{"compound": "the transition state of the gas-phase reaction HfI4 + Si(NH2)(OSiH3)3 → Hf(NH2)I3 + SiI(OSiH3)3", "system": "singlet path; second reactant: a molecular model of an amino group on oxide; surface modeled: silicon oxynitride", "method": "ωB97X-D3(BJ)", "remark": "another of the model's groups binds in the highest saddle, which may lie too low", "bond-breaking Hf···I distance [Å]": 4.14, "Hf–I Mayer BO (bond being broken)": 0.10, "bond-breaking Si···N distance [Å]": 1.75, "Si–N Mayer BO (bond being broken)": 1.06, "length of the developing hafnium–nitrogen bond [Å]": 2.32, "BO_Mayer(Hf–N) of the forming bond": 0.55}
{"compound": "diamond cubic Si", "space_group": "Fd-3m", "system": "substitutional O impurity (O_{Si}), charge state -1, 1 unpaired electron, off-center O, resembling a vacancy-interstitial pair, phonon-carrier scattering neglected, defect concentration 1×10²⁰ cm⁻³, 300 K, RTA", "method": "PBEsol (partly with r²SCAN force constants) + T-matrix and Boltzmann transport", "remark": "the same calculation in r2SCAN missed its lab check on dopants that give free carriers; leaves out scattering by the defect's spin or reorientation; from a small supercell, whose images affect the defect strongly; rough, as an atom is too loosely held to be harmonic; sensitive to a small gap between the defect's levels", "frequency at which the cumulative κ_L reaches 50% of its total [THz]": 1.0, "mean free path below which phonons carry 50% of the heat [nm]": 1500}
{"compound": "β-Si3N4(0001) with 6.0 surface NH2 and 6.0 surface NH species per square nanometre", "system": "reaction N-SiH2Cl* + H → N-SiHCl* + H2 (hydrogen abstraction by a radical; following N-H* + SiH2Cl2 → N-SiH2Cl* + HCl; the grafted Si is bonded to one NH of the surface), lateral cell area of 1.50 nm²", "method": "r²SCAN+rVV10", "ZPE contribution to the surface reaction barrier E_a, referenced to the adsorbed reactant [eV]": -0.04, "ZPE contribution to the saddle-point energy relative to the separated reactants [eV]": -0.01, "ΔZPE_ads before reaction [eV]": 0.03, "zero-point energy correction to the reaction energy from the separated reactants to the separated products [eV]": 0.02}
{"compound": "p(2×2) asymmetric-dimer reconstruction of clean Ge(100)", "system": "Cl atom (bonded to Ge of the surface) of reacted HCl (split into Cl (on Ge) and H (on Ge)), surface coverage 0.78 nm⁻²", "method": "HSE06 ΔSCF on r²SCAN+rVV10 geometries", "remark": "other products may be lower", "Cl 2p3/2 core ionization energy (relative to the vacuum level of the surface with no adsorbate, calibrated using one experimental peak) [eV]": 203.04}
{"compound": "gaseous Ru(Me-amd)2", "system": "name: bis(N,N'-dimethylacetamidinato)ruthenium", "method": "PBE0-D3(BJ)//ωB97X-D3(BJ)", "remark": "the singlet is spin-contaminated, so the true gap is probably about twice this", "ΔE_elec(singlet − triplet) [eV]": 0.30}
{"compound": "interstitial hydrogen in amorphous indium gallium oxide (In:Ga = 3:1)", "system": "S4 (180-atom structural model)", "method": "r²SCAN + transition-state theory", "remark": "a learned potential made the glass; not checked against measurements", "isotope ratio of diffusion coefficients D_H/D_D at T = 100 °C": 4.3, "isotope ratio of diffusion coefficients D_H/D_D at T = 200 °C": 2.7, "isotope ratio of diffusion coefficients D_H/D_D at T = 300 °C": 2.1, "isotope ratio of diffusion coefficients D_H/D_D at T = 400 °C": 1.8}
{"compound": "the reaction CH3NH2* → CH3* + NH2* on Si/Ti-terminated C54-TiSi2(131) (axes a < b < c)", "method": "rev-vdW-DF2", "d(C–N) at the transition state for the bond being cleaved [Å]": 2.02, "modulus of the imaginary harmonic frequency of the transition structure on a rigid slab [cm⁻¹]": 495, "q_ads(TS), net Bader charge [e]": -0.37, "ZPE(TS) − ZPE(reactant state) [eV]": -0.16}
{"compound": "Ru", "space_group": "P63/mmc", "system": "suspended (0001)-oriented film, 0.64 nm in thickness,, slab of 3 atomic layers, ordered H adlayer (7.9 atoms/nm²) on the top surface", "method": "PBEsol on rescaled r²SCAN geometries", "remark": "this method missed its lab check on elements' work functions", "average work function of the top and bottom surfaces [eV]": 5.14}
{"compound": "co-substituted layered hexagonal AlN (no buckling allowed) with Be at a cation fraction of 4.17% and O at an anion fraction of 4.17%", "system": "σ = 0, single SQS configuration, Al46Be2N46O2", "method": "r²SCAN+rVV10", "effective coordination number (ECN) of O": 4.0, "mean bond distance of O to its bonded neighbours [Å]": 1.959}
{"compound": "model SiOCH: methylated a-SiO2, 2.8 Si-CH3 nm⁻², 1.4 OH nm⁻²", "system": "tricarbonyl(trimethylenemethane)ruthenium adsorbed on a full inhibitor layer of 1,3-dimethylimidazol-2-ylidene (bound by IMe + H* → C5H9N2*; 0.7 per nm²), slab cell with a surface area of 1.45 nm²", "method": "optB88-vdW//r²SCAN+rVV10", "remark": "not checked against measurements; one patch of a glass that a learned potential made; the slab may have a lower form", "E_ads of the molecule (negative = bound) [eV]": -0.69}
{"compound": "a shorted capacitor of polar (Pca21) Hf0.5Zr0.5O2 (001) between O-ended RuO2(100) electrodes", "system": "8 cation planes thick, ordered alloy, rutile RuO2 strained to fit the film, abrupt single-domain model, polarization counted from cubic fluorite, polarized from bottom to top, with one O moved from the film's outermost layer into the electrode at the bottom interface, one per 79 Å², neutral cell", "method": "PBEsol on r²SCAN+rVV10 geometries", "remark": "not checked against measurements; includes a change in the film far from the defect; an unfinished lab check has two electrodes in the wrong order; the film became distorted at an interface", "O transfer energy from the film into the electrode [eV]": 3.80}
{"compound": "bare Ir(111)", "system": "surface Ir atom (bonded to 9 Ir, and to N of the adsorbate; 0.1 Å above the adsorbate-free surface's top heavy atom) beside reacted SiMe3(NHSiMe3) (split into C4H13NSi2 (on Ir) and 2 × CH3 (on Ir)), coverage 0.98 per nm²", "method": "RPBE ΔSCF on r²SCAN+rVV10 geometries", "remark": "its lab check passed, but had no case like this; other products may be lower", "binding energy of the Ir 4f7/2 photoemission line (zero at the Fermi level, calibrated using one measured line) [eV]": 60.77, "Ir 4f7/2 core-level shift with respect to the substrate line [eV]": -0.04}